{"compound": "interstitially incorporated Na in amorphous LaAlO₃", "system": "+1 charge state, average over supercells", "method": "RPA on r²SCAN's orbitals", "remark": "not checked against measurements; a learned potential made the glass; from 1 of 2 cells", "correction to the r2SCAN barrier for migrating 10 Å from the lowest-energy site [eV]": 0.04}
{"compound": "interstitially incorporated Li in amorphous Al₂SiO₅", "system": "+1 charge state, average over supercells", "method": "RPA on r²SCAN's orbitals", "remark": "not checked against measurements; a learned potential made the glass; from 1 of 2 cells", "correction to the r2SCAN barrier for migrating 10 Å from the lowest-energy site [eV]": -0.03}
{"compound": "interstitially incorporated Na in amorphous AlN", "system": "+1 charge state, average over supercells", "method": "RPA on r²SCAN's orbitals", "remark": "not checked against measurements; a learned potential made the glass; a lower path may be missing; from 1 of 3 cells", "correction to the r2SCAN barrier for migrating 10 Å from the lowest-energy site [eV]": -0.06}
{"compound": "extra Na atom in amorphous hydrogenated SiC (SiC:H) containing 42% H", "system": "+1 charge state, average over supercells", "method": "RPA on r²SCAN's orbitals", "remark": "not checked against measurements; the glass is a bond-switching model; from 1 of 3 cells", "correction to the r2SCAN barrier for migrating 10 Å from the lowest-energy site [eV]": 0.01}
{"compound": "interstitial sodium impurity in amorphous hydrogenated carbon (a-C:H, 36% H)", "system": "+1 charge state, average over supercells", "method": "RPA on r²SCAN's orbitals", "remark": "not checked against measurements; the glass is a bond-switching model; from 1 of 2 cells", "correction to the r2SCAN barrier for migrating 10 Å from the lowest-energy site [eV]": 0.00}
{"compound": "interstitially incorporated Cu in amorphous HfO₂", "system": "+1 charge state, average over supercells", "method": "RPA on r²SCAN's orbitals", "remark": "not checked against measurements; a learned potential made the glass; a lower path may be missing; from 1 of 4 cells", "correction to the r2SCAN barrier for migrating 10 Å from the lowest-energy site [eV]": 0.08}
{"compound": "one excess Na atom in hydrogenated a-SiCN at 39 at.% H", "system": "+1 charge state, average over supercells", "method": "RPA on r²SCAN's orbitals", "remark": "not checked against measurements; the glass is a bond-switching model; from 1 of 4 cells", "correction to the r2SCAN barrier for migrating 10 Å from the lowest-energy site [eV]": 0.00}
{"compound": "interstitially incorporated K in amorphous Ga₂O₃", "system": "+1 charge state, average over supercells", "method": "RPA on r²SCAN's orbitals", "remark": "not checked against measurements; a learned potential made the glass; a lower path may be missing; from 1 of 2 cells", "correction to the r2SCAN barrier for migrating 10 Å from the lowest-energy site [eV]": 0.09}
{"compound": "additional Li atom in phosphosilicate glass (PSG) containing one P atom for every eight Si atoms", "system": "+1 charge state, average over supercells", "method": "RPA on r²SCAN's orbitals", "remark": "not checked against measurements; the glass is a bond-switching model; from 1 of 3 cells", "correction to the r2SCAN barrier for migrating 10 Å from the lowest-energy site [eV]": 0.02}
{"compound": "one Li interstitial in carbon-doped oxide (SiCOH) with one in four bridges being CH₂", "system": "+1 charge state, average over supercells", "method": "RPA on r²SCAN's orbitals", "remark": "not checked against measurements; the glass is a bond-switching model; from 1 of 3 cells", "correction to the r2SCAN barrier for migrating 10 Å from the lowest-energy site [eV]": 0.03}
{"compound": "an extra K atom in amorphous Zr2Al2O7", "system": "charge +1, mean over cells", "method": "RPA on r²SCAN's orbitals", "remark": "not checked against measurements; a learned potential made the glass; a lower path may be missing; from 1 of 2 cells", "correction to the r2SCAN barrier for migrating 10 Å from the lowest-energy site [eV]": 0.12}
{"compound": "one Al interstitial in FSG (SiOF) with 7% F", "system": "+1 charge state, average over supercells", "method": "RPA on r²SCAN's orbitals", "remark": "not checked against measurements; the glass is a bond-switching model; from 1 of 3 cells", "correction to the r2SCAN barrier for migrating 10 Å from the lowest-energy site [eV]": 0.08}
{"compound": "Na interstitial in a-SiBCN with 8% H", "system": "+1 charge state, average over supercells", "method": "RPA on r²SCAN's orbitals", "remark": "not checked against measurements; the glass is a bond-switching model; the guest binds to a flaw of the glass in some cells; from 1 of 3 cells", "correction to the r2SCAN barrier for migrating 10 Å from the lowest-energy site [eV]": -0.01}
{"compound": "interstitially incorporated Al in amorphous Y₂Si₂O₇", "system": "+1 charge state, average over supercells", "method": "RPA on r²SCAN's orbitals", "remark": "not checked against measurements; a learned potential made the glass; a lower path may be missing; charge or spin leaves the guest in some cells; an electronic state is unsure; from 1 of 2 cells", "correction to the r2SCAN barrier for migrating 10 Å from the lowest-energy site [eV]": 0.46}
{"compound": "one excess Li atom in hydrogenated a-SiCN at 39 at.% H", "system": "+1 charge state, average over supercells", "method": "RPA on r²SCAN's orbitals", "remark": "not checked against measurements; the glass is a bond-switching model; from 1 of 4 cells", "correction to the r2SCAN barrier for migrating 10 Å from the lowest-energy site [eV]": 0.04}
{"compound": "interstitially incorporated Al in amorphous HfSiO₄", "system": "+1 charge state, average over supercells", "method": "RPA on r²SCAN's orbitals", "remark": "not checked against measurements; a learned potential made the glass; from 1 of 3 cells", "correction to the r2SCAN barrier for migrating 10 Å from the lowest-energy site [eV]": 0.14}
{"compound": "interstitial K atom in sp²-bonded a-BN", "system": "+1 charge state, average over supercells", "method": "RPA on r²SCAN's orbitals", "remark": "not checked against measurements; the glass is a bond-switching model; the guest binds to a flaw of the glass in some cells; may be too low, as a lower state was found; a saddle is unconfirmed; a lower path may be missing; from 1 of 3 cells", "correction to the r2SCAN barrier for migrating 10 Å from the lowest-energy site [eV]": -0.07}
{"compound": "an extra Cu atom in amorphous ZrSiO4", "system": "charge +1, mean over cells", "method": "RPA on r²SCAN's orbitals", "remark": "not checked against measurements; a learned potential made the glass; from 1 of 2 cells", "correction to the r2SCAN barrier for migrating 10 Å from the lowest-energy site [eV]": -0.10}
{"compound": "an extra Li atom in amorphous AlN", "system": "charge +1, mean over cells", "method": "RPA on r²SCAN's orbitals", "remark": "not checked against measurements; a learned potential made the glass; from 1 of 3 cells", "correction to the r2SCAN barrier for migrating 10 Å from the lowest-energy site [eV]": 0.01}
{"compound": "an extra Li atom in amorphous SiO2 with one OH group to six Si", "system": "charge +1, mean over cells", "method": "RPA on r²SCAN's orbitals", "remark": "not checked against measurements; the glass is a bond-switching model; from 1 of 3 cells", "correction to the r2SCAN barrier for migrating 10 Å from the lowest-energy site [eV]": 0.05}
{"compound": "an extra Na atom in amorphous SiO2 with one OH group to six Si", "system": "charge +1, mean over cells", "method": "RPA on r²SCAN's orbitals", "remark": "not checked against measurements; the glass is a bond-switching model; from 1 of 3 cells", "correction to the r2SCAN barrier for migrating 10 Å from the lowest-energy site [eV]": -0.05}
{"compound": "interstitially incorporated K in amorphous Al₂SiO₅", "system": "+1 charge state, average over supercells", "method": "RPA on r²SCAN's orbitals", "remark": "not checked against measurements; a learned potential made the glass; a lower path may be missing; from 1 of 2 cells", "correction to the r2SCAN barrier for migrating 10 Å from the lowest-energy site [eV]": -0.05}
{"compound": "K interstitial in a-SiBCN with 8% H", "system": "+1 charge state, average over supercells", "method": "RPA on r²SCAN's orbitals", "remark": "not checked against measurements; the glass is a bond-switching model; the guest binds to a flaw of the glass in some cells; from 1 of 3 cells", "correction to the r2SCAN barrier for migrating 10 Å from the lowest-energy site [eV]": -0.04}
{"compound": "an extra Al atom in amorphous HfO2", "system": "charge +1, mean over cells", "method": "RPA on r²SCAN's orbitals", "remark": "not checked against measurements; a learned potential made the glass; charge or spin leaves the guest in some cells; may be too low, as a lower state was found; a lower path may be missing; from 1 of 4 cells", "correction to the r2SCAN barrier for migrating 10 Å from the lowest-energy site [eV]": 0.13}